DFT results

r²SCAN predicts that the (100) surface of MoP2 (Cmc21) (7.8 Å film) has an average nearest-neighbor distance ⟨dNN⟩ of 2.260 Å, a vertical distance between the film's topmost and bottommost nuclei of 6.491 Å and a minimum distance between any two atoms of 2.171 Å.
r²SCAN gives a (101̄0)-oriented surface of ScNb₂B₆ (No. 191) (13.9 Å thick film) an average nearest-neighbor distance ⟨dNN⟩ of 2.000 Å, a vertical distance between the film's topmost and bottommost nuclei of 12.39 Å and a minimum distance between any two atoms of 1.769 Å.
r²SCAN predicts that a (010)-oriented surface of Mg₅VO₆ (No. 12) (4.5 Å thick film) has an average nearest-neighbor distance ⟨dNN⟩ of 2.039 Å, a vertical distance between the film's topmost and bottommost nuclei of 2.883 Å and a minimum distance between any two atoms of 1.990 Å.
r²SCAN+D3(BJ) gives a sheet of VSn2Se6 (R-3) (2 layers) (remark: not the ground state; doubtful) an average nearest-neighbor distance ⟨dNN⟩ of 2.534 Å, a vertical distance between the top and bottom atoms of 8.937 Å and an average interlayer spacing of 5.937 Å.
r²SCAN gives the (101) surface of PdZnIn4 (P4/mmm) (14.8 Å film) an average nearest-neighbor distance ⟨dNN⟩ of 2.753 Å, a vertical distance between the film's topmost and bottommost nuclei of 12.92 Å and a minimum distance between any two atoms of 2.710 Å.
r²SCAN gives a (001)-oriented surface of LiVSi₂O₆ (No. 15) (9.9 Å thick film) an average nearest-neighbor distance ⟨dNN⟩ of 1.667 Å, a vertical distance between the film's topmost and bottommost nuclei of 9.046 Å and a minimum distance between any two atoms of 1.562 Å.
rVV10 predicts that a 2D sheet of Ti₂Sn₃Se₁₀ (No. 12) (thickness 1 layer) has an average nearest-neighbor distance ⟨dNN⟩ of 2.650 Å, a vertical distance between the top and bottom atoms of 3.315 Å, a unit-cell edge length a of 3.720 Å and a lattice parameter b of 16.88 Å.
r²SCAN predicts that a (100)-oriented surface of α-V₂O₅ (7.1 Å thick film) has an average nearest-neighbor distance ⟨dNN⟩ of 1.662 Å, a vertical distance between the film's topmost and bottommost nuclei of 5.891 Å and a minimum distance between any two atoms of 1.576 Å.
r²SCAN gives a (100)-oriented surface of CaPdGa₂Ge (No. 107) (6.2 Å thick film) an average nearest-neighbor distance ⟨dNN⟩ of 2.647 Å, a vertical distance between the film's topmost and bottommost nuclei of 4.433 Å and a minimum distance between any two atoms of 2.506 Å.
r²SCAN predicts that a (111)-oriented surface of Hf₂Ru₆C (No. 225) (13.7 Å thick film) has an average nearest-neighbor distance ⟨dNN⟩ of 2.193 Å, a vertical distance between the film's topmost and bottommost nuclei of 11.41 Å and a minimum distance between any two atoms of 2.001 Å.
r²SCAN predicts that the (10-10) surface of Ta5Mo (P-3m1) (4.0 Å film) has an average nearest-neighbor distance ⟨dNN⟩ of 2.612 Å, a vertical distance between the film's topmost and bottommost nuclei of 2.527 Å and a minimum distance between any two atoms of 2.528 Å.
HSE06 predicts that a (112̄0)-oriented surface of FrLuSe₂ (No. 166) (8.2 Å thick film) has an average nearest-neighbor distance ⟨dNN⟩ of 2.958 Å, a vertical distance between the film's topmost and bottommost nuclei of 7.455 Å and a minimum distance between any two atoms of 2.662 Å.
r²SCAN gives a (101̄0)-oriented surface of Y₂Rh₃Si (No. 194) (4.7 Å thick film) an average nearest-neighbor distance ⟨dNN⟩ of 2.621 Å, a vertical distance between the film's topmost and bottommost nuclei of 3.524 Å and a minimum distance between any two atoms of 2.454 Å.
r²SCAN predicts that a (101̄0)-oriented surface of ZrTi₅ (No. 189) (8.9 Å thick film) has an average nearest-neighbor distance ⟨dNN⟩ of 2.843 Å, a vertical distance between the film's topmost and bottommost nuclei of 7.283 Å and a minimum distance between any two atoms of 2.819 Å.
r²SCAN predicts that a (100)-oriented surface of Ni₃Ge (No. 139) (9.0 Å thick film) has an average nearest-neighbor distance ⟨dNN⟩ of 2.409 Å, a vertical distance between the film's topmost and bottommost nuclei of 7.267 Å and a minimum distance between any two atoms of 2.380 Å.
r²SCAN gives the (10-10) surface of Ti2TaRu6Al3 (P-3m1) (7.4 Å film) an average nearest-neighbor distance ⟨dNN⟩ of 2.516 Å, a vertical distance between the film's topmost and bottommost nuclei of 6.084 Å and a minimum distance between any two atoms of 2.405 Å.
PBEsol predicts that a film, in (101̄1) orientation, of FeSn (t ≈ 8 Å, outermost Sn atoms replaced with Ge) has an average nearest-neighbor distance ⟨dNN⟩ of 2.485 Å, a vertical distance between the top and bottom atoms of 8.041 Å and a distance from a substituted site to the nearest host atom in the film of 2.367 Å.
r²SCAN predicts that the (010) surface of ScInAlN3 (C2/c) (9.3 Å film) has an average nearest-neighbor distance ⟨dNN⟩ of 2.036 Å, a vertical distance between the film's topmost and bottommost nuclei of 7.924 Å and a minimum distance between any two atoms of 1.951 Å.
PBEsol gives a (110)-oriented surface of inverse Heusler Mn₂FeGa (No. 216) (6.0 Å thick film) (remark: doubtful) an average nearest-neighbor distance ⟨dNN⟩ of 2.380 Å, a vertical distance between the film's topmost and bottommost nuclei of 4.448 Å and a minimum distance between any two atoms of 2.329 Å.
r²SCAN gives a (110)-oriented surface of MoCu (No. 123) (7.2 Å thick film) an average nearest-neighbor distance ⟨dNN⟩ of 2.488 Å, a vertical distance between the film's topmost and bottommost nuclei of 5.349 Å and a minimum distance between any two atoms of 2.454 Å.
r²SCAN gives a (110)-oriented surface of TiV₅ (No. 12) (3.6 Å thick film) an average nearest-neighbor distance ⟨dNN⟩ of 2.307 Å, a vertical distance between the film's topmost and bottommost nuclei of 2.040 Å and a minimum distance between any two atoms of 2.186 Å.
r²SCAN predicts that a (100)-oriented surface of SrNi₂Sb₂ (No. 129) (8.9 Å thick film) has an average nearest-neighbor distance ⟨dNN⟩ of 2.609 Å, a vertical distance between the film's topmost and bottommost nuclei of 7.174 Å and a minimum distance between any two atoms of 2.458 Å.
HSE06+D3 predicts that a 2D sheet of Ga₄TeSeS₂ (No. 6) (3 layers thick) has an average nearest-neighbor distance ⟨dNN⟩ of 2.393 Å, a vertical distance between the top and bottom atoms of 21.74 Å and an average interlayer spacing of 8.351 Å.
r²SCAN predicts that a (101̄0)-oriented surface of PdNiGe (No. 189) (10.8 Å thick film) has an average nearest-neighbor distance ⟨dNN⟩ of 2.389 Å, a vertical distance between the film's topmost and bottommost nuclei of 9.335 Å and a minimum distance between any two atoms of 2.322 Å.
PBEsol predicts that the (110) surface of MnAuCuAl (F-43m) (6.5 Å film) has an average nearest-neighbor distance ⟨dNN⟩ of 2.603 Å, a vertical distance between the film's topmost and bottommost nuclei of 4.530 Å and a minimum distance between any two atoms of 2.576 Å.
r²SCAN predicts that the (010) surface of Ti2VSi3 (Amm2) (5.6 Å film) has an average nearest-neighbor distance ⟨dNN⟩ of 2.498 Å, a vertical distance between the film's topmost and bottommost nuclei of 3.789 Å and a minimum distance between any two atoms of 2.407 Å.
PBEsol predicts that a (100) film of AgAlO2 (about 11 Å thick, with Na for the outermost Ag) has an average nearest-neighbor distance ⟨dNN⟩ of 1.859 Å, a vertical distance between the top and bottom atoms of 9.283 Å and a distance from a substituted site to the nearest host atom in the film of 2.147 Å.